Experimentally, NaInSnS4 (hexagonal) has a band gap of 2.4 eV. At the PBE level, monoclinic sodium indium tin sulfide (NaInSnS4) (space group P2/m, no. 10) shows a calculated VBM–CBM gap of 1.52 eV.